First-principles data

Task: estimate the r²SCAN+rVV10 result for H2 adsorbed on methylated amorphous SiO2 (a model of SiOCH), with 2.8 Si-CH3 and 1.4 OH per nm², carrying the product of O-H* + Ru(tmm)(CO)3 → O-Ru(CO)3(tmm·H)* (1.45 nm² cell) (remark: one patch of a glass that a learned potential made; the precursor's own reaction is doubtful; the slab may have a lower form).
Answer: closest approach of the molecule's H to any surface O atom 2.71 Å and net molecular charge in the adsorbed state (Bader partitioning) 0.00 e

Task: estimate the r²SCAN+rVV10 result for H2 adsorbed on a full inhibitor layer of acetic acid (bound by AcOH + OH* → C2H3O2* + H2O; 6.7 per nm²) on a-HfO2 with an OH site density of 6.7 sites/nm² (1.19 nm² cell) (remark: one patch of a glass that a learned potential made).
Answer: closest approach of the molecule's H to any surface O atom 2.71 Å and net molecular charge in the adsorbed state (Bader partitioning) 0.00 e

Task: estimate the r²SCAN+rVV10 result for tricarbonyl(trimethylenemethane)ruthenium adsorbed on a full inhibitor layer of aniline (bound by aniline + OH* → C6H6N* + H2O; 3.9 per nm²), less one molecule per cell, on amorphous Ta2O5 with 4.7 OH per nm² (1.27 nm² cell) (remark: one patch of a glass that a learned potential made; the slab has a lower form).
Answer: closest approach of the molecule's H to any surface O atom 2.36 Å, z(Ru, precursor) − z(top heavy atom, undisturbed layer) 1.3 Å and net molecular charge in the adsorbed state (Bader partitioning) -0.02 e

Task: estimate the r²SCAN+rVV10 result for CF3COOH adsorbed on a-Al2O3 with an OH site density of 7.2 sites/nm² (1.11 nm² cell) (remark: one patch of a glass that a learned potential made; the slab has a lower form).
Answer: closest approach of the molecule's H to any surface O atom 1.30 Å, closest approach of the molecule's O to any surface H atom 1.70 Å, largest relative O–H bond length change (elongation) in the adsorbed molecule 16 % and net molecular charge in the adsorbed state (Bader partitioning) -0.10 e